With r2SCAN, we obtain for the (001) surface of MgVRhIr in P4mm (ending in half a plane of Mg over Rh) a vacuum work function of 3.2 eV.
With r2SCAN, we obtain for the (10-11) surface of Ba3NiIr2O9 in P63/mmc (ending in BaO over Ni) a vacuum work function of 3.1 eV.
Calculations on the A15 GaMo3 (1 1 0) surface (terminated by a half-occupied layer of Ga, with Mo beneath) with r2SCAN yield a vacuum work function of 4.6 eV.
With r2SCAN, we obtain for the PtSiY (1 0 0) surface in Pnma, no. 62 (Si-terminated, with Pt beneath) a vacuum work function of 5.0 eV.
Calculations on the (01-12) surface of Sc2HfN2 in R-3m (ending in Sc over N) with r2SCAN yield a vacuum work function of 3.1 eV.
With r2SCAN, we obtain for the AlFe2Mn (1 0 1) surface in I4mm, no. 107 (Fe-terminated, with Al beneath) a vacuum work function of 3.8 eV.
With r2SCAN, we obtain for the GaMg2Ni3 (0001) surface in R-3m, no. 166 (Ga-terminated, with Mg beneath) a vacuum work function of 4.2 eV.
With r2SCAN, we obtain for the (101) surface of SrN2 in I4/mmm (ending in half a plane of Sr over N) a vacuum work function of 2.5 eV.
Calculations on the (20-23) surface of ErZnTl in P63/mmc (ending in Tl over Er) with r2SCAN yield a vacuum work function of 3.9 eV.
With r2SCAN+rVV10, we obtain for the ordered Ba0.25Sr0.75Cu (0001) surface in P3m1, no. 156 (Sr-terminated, with 2 Cu and Ba beneath) a vacuum work function of 2.8 eV.
Calculations on the (110) surface of LaPtZn3 in Cmcm (ending in Zn over La) with r2SCAN yield a vacuum work function of 3.5 eV.
With r2SCAN, we obtain for the (0 0 1) surface of tulameenite (CuFePt2) (terminated by a half-occupied layer of FeCu, with 2 Pt beneath) a vacuum work function of 4.1 eV.
Calculations on the MoO4Sn (1 0 1) surface in I41md, no. 109 (Sn-terminated, with O beneath) with r2SCAN yield a vacuum work function of 4.0 eV.
With r2SCAN, we obtain for the delta′-dititanium nitride (1 0 1) surface (Ti-terminated, with TiN beneath) a vacuum work function of 2.9 eV.
Calculations on the CoFe5Ge6 (1 0 0) surface in P2/m, no. 10 (terminated by a half-occupied layer of FeCo, with FeGe3 beneath) with r2SCAN yield a vacuum work function of 4.2 eV.
With r2SCAN, we obtain for the Cu3O4Si (1 1 2) surface in I-42m, no. 121 (O-terminated, with Cu3Si beneath) a vacuum work function of 7.7 eV.
Calculations on the CrMn3S6 (0001) surface in R-3, no. 148 (terminated by a half-occupied layer of Cr, with 3 S beneath) with r2SCAN yield a vacuum work function of 4.6 eV.
With r2SCAN, we obtain for the Ca3GeN (1 0 0) surface in Pm-3m, no. 221 (Ca2N-terminated, with CaGe beneath) a vacuum work function of 2.9 eV.
With r2SCAN, we obtain for the Cu3Pd2Sr (10-11) surface in P6/mmm, no. 191 (terminated by a half-occupied layer of Pd, with SrCu2 beneath) a vacuum work function of 3.3 eV.
Calculations on the La2Ni7 (01-12) surface in R-3m, no. 166 (terminated by 2 Ni, with LaNi2 beneath) with r2SCAN yield a vacuum work function of 3.5 eV.
With r2SCAN, we obtain for the Bi3O7Ti (1 1 0) surface in C2221, no. 20 (O-terminated, with O and 2 O beneath) a vacuum work function of 6.5 eV.
With r2SCAN+rVV10, we obtain for the Bi4SeY5 (1 1 0) surface in I4/m, no. 87 (YBi-terminated, with Bi beneath) a vacuum work function of 3.8 eV.
With r2SCAN, we obtain for the B2Co3Y (0001) surface in P6/mmm, no. 191 (terminated by 3 Co, with YB2 beneath) a vacuum work function of 4.6 eV.
Calculations on the half-Heusler DyPtSb (1 0 0) surface (terminated by a half-occupied layer of Pt, with DySb beneath) with r2SCAN yield a vacuum work function of 3.8 eV.